Simulation summary

* cluster of 4 Ir atoms on a 1L h-BN sheet, most favorable lying-down configuration: r²SCAN+rVV10 (remark: the flat form may be barely stable, or a saddle; the flat form isn't level) shortest Ir-Ir distance in the cluster 2.37 Å, closest contact with a surface N atom 2.21 Å, net atomic charge summed over the cluster, Bader method -0.01 e, cluster net spin magnetic moment from Hirshfeld analysis 3.8 μB, cluster–support adhesion energy, E_adh (gas-phase cluster fixed in the adsorbed geometry as reference, positive for binding) 1.92 eV
* HCOOH(ads) → HCO(ads) + OH(ads) on Ir(111): harmonic transition-state theory on RPBE//rev-vdW-DF2 log10(kf/s⁻¹) at 200 °C 4.8, log10(kf/s⁻¹) at 300 °C 6.0, log10(kf/s⁻¹) at 400 °C 6.9, log10 of the reverse reaction rate per site in s⁻¹ at unit coverages and 300 °C 9.8, log₁₀ of the surface reaction probability per collision from the gas phase at 300 °C -10.5
* OH/H-terminated Ge(100)-(2×1) (one of each per dimer, all OH on the same side of the dimer row), band of the antisymmetric C-H stretch of CH2 bonded to C and N (2 modes per cell) at the reacting site after the step O-H* + Hf(NEtMe)4 → O-Hf(NEtMe)3* + HNEtMe, simulation cell of 1.3 nm²: r²SCAN+rVV10 (remark: the product may have lower forms) lower end of the band's harmonic frequency range 2931 1/cm, ν̃_harm of the band's highest-wavenumber component 2939 1/cm
* bare Au(111) substrate, ordered monolayer of the phosphonic acid C8H19O3P (R-PO(OH)2 → RPO3H* + ½ H2, R = octyl): BEEF-vdW on rev-vdW-DF2 geometries (remark: this kind of calculation missed its lab check; without the herringbone reconstruction) surface coverage that minimizes the energy per molecule (out of 3.43, 3.92 and 4.58) 3.43 molecules/nm²
* reaction Ru(CH2CHCHCH2)(PhEt)* → Ru(CH2CHCHCH2)* + PhEt* on Ru(10-11), PhEt: ethylbenzene: optB88-vdW//rev-vdW-DF2 (remark: this method puts whole depositions too far uphill) ΔE_rxn (species adsorbed separately) -0.35 eV
* clean cobalt (0001) surface, MoCl5 adsorbed on a full inhibitor layer of (dimethylamino)trimethylsilane (bound by SiMe3(NMe2) → SiC5H14N* + ½ H2; 2.0 per nm²), less one molecule per cell,, surface cell area 1.47 nm², p = 10 Pa: transition-state theory on r²SCAN+rVV10 (remark: not checked against measurements; with estimated vibrations) log₁₀ of the equilibrium fractional surface coverage of the undissociated molecule at 400 °C, reactions excluded 0.0
* the aqueous cleavage of the Si-O bond of Si(CH3)3-OSi(CH3)3 by acid hydrolysis with H3O⁺, 3 further explicit waters, etchant at 1 mol/L, direct path with no adduct: ωB97M-V/C-PCM//B3LYP-D4 (remark: this method missed its lab check; a structure keeps a stray imaginary mode; probably too high, as the hydronium must stay beside the bond) Gibbs energy of the transition state relative to the separated reactants (Si-O forms and Si-O breaks, 25 °C) 87.1 kJ/mol
* the Σ29 (520)[001] symmetric tilt grain boundary in fcc Rh: r²SCAN (remark: this method missed its lab check) grain-boundary energy γGB 1.619 J m⁻², ΔV/A 0.36 Å
* rhodium–gold neutral-atom pair in isolation, lowest state identified, spin-unrestricted SCF: scalar-relativistic r²SCAN excess of α over β electrons at an interatomic distance of 1.8 Å 2, excess of α over β electrons at an interatomic distance of 2 Å 2, excess of α over β electrons at an interatomic distance of 2.2 Å 2, excess of α over β electrons at an interatomic distance of 2.4 Å 2
* alpha-cristobalite SiO₂ (101) surface carrying 4.9 × 10¹⁴ single silanols/cm², band of the O-H stretch of weakly hydrogen-bonded OH bonded to Si (the higher in wavenumber of 2 such; 2 modes per cell) at the reacting site before the step O-HfCl3* + N2H4 → O-HfCl2(NHNH2)* + HCl (earlier: HfCl4 binds at O-H and loses Cl as HCl), simulation cell of 1.6 nm²: r²SCAN+rVV10 mean length of the bonds involved in the stretch 0.963 Å, Cartesian harmonic force constant k coupling the two atoms along their bond 49.1 eV/Å², hydrogen-bond length from H to Cl or O 2.54 Å
* Si(100)-(2×1), with one F on each dimer atom, etch step (*Si)SiF3 + *Si-F → *Si + *Si + SiF4(g) (SiF4 leaving, with a neighbour's F; once the site has reacted with 2 F2), 1.18 nm² cell: r²SCAN+rVV10 (remark: this method missed its lab check on desorption) reaction energy to the separated products 0.92 eV, ΔE_des of the gaseous product 0.43 eV
* SiFI₂(a) → SiFI(a) + I(a) on the Si-terminated (111) face of CoSi₂: r²SCAN+rVV10//rev-vdW-DF2 (remark: not checked against measurements) ΔE_rxn (species adsorbed separately) -0.50 eV
* gas-phase fragmentation of the Hf(O)H⁻ anion to O⁻ and neutral HfH: ωB97M-V//ωB97X-D3(BJ) (remark: not checked against measurements) fragmentation energy at 0 K 7.63 eV
* H₂O₂-induced oxidation in water of the Ge–S linkage in a GeH₂(OH)–SGeH₃ cluster representing GeS₂, with 3 extra water molecules treated explicitly, 1 mol L⁻¹ etchant, oxidation via a multistep mechanism: ωB97M-V/SMD//B3LYP-D4 (remark: this method missed its lab check; no saddle was found, so a constrained structure stands in for it) ΔE‡_elec (separated reactants → TS3, Ge–O bond formation) -139.6 kJ/mol
* fluorinated β-Ga₂O₃ (010) surface with an F coverage of 11.6 nm⁻², ligand transfer F* + Zn(C2H5)2 → C2H5* + ZnF(C2H5), which hands C2H5 to a top Ga atom (originally bonded to 3 F and 2 O), cell area 1.37 nm²: RPBE//r²SCAN+rVV10 (remark: r2SCAN+rVV10 missed its lab check on barriers; no saddle was found; the barrier from the intact adsorbed state is unknown; the product has a lower form; the surface is metastable, as it has a lower form) largest cumulative energy rise from any state to a later one on the reaction and desorption pathway 0.65 eV
* surface-bound CN on the mixed N/Ti-terminated (100) plane of TiN, A = 1.07 nm²: rev-vdW-DF2 (remark: not checked against measurements) average formation energy per adsorbate at a coverage of 6.5 nm⁻², relative to gas-phase CH₄, NH₃ and H₂ 2.80 eV, average formation energy per adsorbate at a coverage of 8.4 nm⁻², relative to gas-phase CH₄, NH₃ and H₂ 2.95 eV, average formation energy per adsorbate at a coverage of 10.2 nm⁻², relative to gas-phase CH₄, NH₃ and H₂ 3.28 eV, average formation energy per adsorbate at a coverage of 11.2 nm⁻², relative to gas-phase CH₄, NH₃ and H₂ 3.47 eV